With HSE06, we obtain for Hf1 O4 V1 [P2/c, No. 13] a calculated minimum direct energy gap of 2.94 eV and a calculated band gap with SOC of 2.78 eV.
Calculations on Gd3 N1 O1 Se2 [C2/m, No. 12] with HSE06 yield a calculated minimum direct energy gap of 2.77 eV and a calculated band gap with SOC of 2.68 eV.
With r2SCANh, we obtain for Au2 Ba1 Se4 Si1 [I222, No. 23] a calculated minimum direct energy gap of 1.94 eV, a calculated band gap with SOC of 1.61 eV, a density of 6.52 g/cc and a decomposition energy (negative if stable) of 1 meV/atom.
With HSE06, we obtain for C2H6O2Se [C2/c] a calculated minimum direct energy gap of 6.17 eV and a calculated band gap with SOC of 6.17 eV.
With HSE06, we obtain for Br3 Ca1 In1 [Cmcm, No. 63] a calculated minimum direct energy gap of 4.12 eV.
With HSE06, we obtain for La1 O9 P3 [C2221, No. 20] a calculated minimum direct energy gap of 7.55 eV.
With HSE06, we obtain for N6 W1 Zr3 [Ia-3, No. 206] a calculated minimum direct energy gap of 1.87 eV and a calculated band gap with SOC of 1.83 eV.
Calculations on Sc2TiO5 [Cmc21] with HSE06 yield a calculated minimum direct energy gap of 5.09 eV, a density of 3.64 g/cc and a decomposition energy (negative if stable) of -6 meV/atom.
With HSE06, we obtain for Ag2ZnSiTe4 [I-42m] a calculated minimum direct energy gap of 0.95 eV.
Calculations on Sr3SiO5 [I4/mcm] with HSE06 yield a calculated minimum direct energy gap of 5.66 eV.
With HSE06, we obtain for Gd3CuO6 [P-1] a calculated minimum direct energy gap of 2.55 eV, a density of 7.82 g/cc and a decomposition energy (negative if stable) of 41 meV/atom.
Calculations on O4 Sr1 Te1 [P21/c, No. 14] with r2SCAN+rVV10 yield a calculated minimum direct energy gap of 3.21 eV.